Simulation summary

Q: What does r2SCAN give for the tetragonal WSi₂ (001) surface (I4/mmm, No. 139) (11.8 Å film)?
A: The E_vac − EF is 4.6 eV.
As measured, WSi2 (I4/mmm) has a work function of 4.7 eV (approximate mid-value of reported values).

Q: What does PBE give for the AlYO₃ (112̄0) surface (P3m1, No. 156) (5.0 Å film)?
A: The electron affinity (EA) is 2.5 eV.

Q: What does LDA give for a neutral vacancy on the Co sublattice (V(Co)) in inverse Heusler Mn₂CoSi (F4̄3m, No. 216) (32-atom cell)?
A: The density of states within about 0.4 eV of the Fermi energy is 0.761 states/eV per atom, the net spin magnetization integrated over the cell is 21.12 μB and the maximum local spin moment is 2.417 μB.

Task: estimate the HSE06@PBE result for the (010) facet of sinoite (Si₂N₂O) (11.1 Å film).
Answer: electron affinity (EA) 3.0 eV

Q: What does vdW-DF-C09 give for a thin film exposing the (001) face of Ni₂Cu₃ (about 12 Å thick ({110} on the underlying cubic axes), with Ag for the outermost Cu)?
A: The E_vac − EF is 4.5 eV.

Q: What does PBEsol give for a neutral N-on-Ga antisite in wurtzite GaN (P63mc) (36-atom cell, Ga-rich)?
A: The E_f is 8.7 eV.

Q: What does revPBE+D3(BJ) give for Ag substituting for Zn in Sr2ZnN2 (I4/mmm) (1 in 5) (remark: doubtful: it includes the strain energy of another functional's geometry)?
A: The ΔE_sub is 1.4 eV.

Task: estimate the PBE result for CuO (P4₂/mmc, No. 131).
Answer: unit-cell parameter a 2.948 Å, lattice parameter c 5.160 Å, crystal density 5.890 g/cm3, mean nearest-neighbour distance 1.959 Å and shortest interatomic distance d_min 1.959 Å
In experiments on CuO (monoclinic, C2/c), the density is 6.45 g/cm³ (293 K).

Task: estimate the PBEsol result for the Ge₂NPO (010) surface (Cc, No. 9) (9.3 Å film).
Answer: E_surf 0.9 J/m²

Task: estimate the PW91 result for CuAlSSe (Cc).
Answer: calculated Eg 1.2 eV

Task: estimate the PBE result for the ordered Mg₀.₅Zn₀.₅O (110) surface (P4/mmm, No. 123) (8.6 Å film).
Answer: mean nearest-neighbour distance 2.132 Å, geometric slab thickness excluding atomic radii 6.560 Å and shortest interatomic distance d_min 2.107 Å

Q: What does LDA+SOC give for a 2D sheet of GeBrI (P3m1, No. 156) (3 layers)?
A: The calculated Eg is 1.3 eV.